First-principles data

RPBE//rev-vdW-DF2 gives NiHCl* + H* → NiCl* + H2* on Ni(111) (remark: this method puts whole depositions too far uphill) a reaction energy for separately adsorbed reactants and products of 0.90 eV.
HSE06-D3//r2SCAN+rVV10 predicts that O2 on the fluorinated (111) surface of bixbyite In2O3 carrying 10.1 F atoms per nm² (coverage 0.56 × 10¹⁴ cm⁻², molecular state) (remark: not checked against measurements; one of several forms of this termination) has a binding energy to the surface (negative if bound) of -0.18 eV.
HSE06 on r2SCAN geometries predicts that a Zn atom (bonded to 4 O at 1.92 to 2.02 Å) in indium zinc oxide (amorphous, 1 In per 2 Zn) (undefected host, quenched structure no. 6) (remark: such values missed their lab check; a learned potential made the glass) has a ⁶⁷Zn quadrupolar coupling constant C_Q of -16.2 MHz.
GGA-PBEsol gives a Cr_{Ge} center in diamond-cubic Ge (charge-neutral, N↑ − N↓ = 2) (remark: from a small supercell, whose images affect the defect strongly; the host's gap nearly or wholly closes in this functional; sensitive to a small gap between the defect's levels) a stretching force constant between chromium and each of its 4 nearest germanium atoms of 7.1 eV/Å².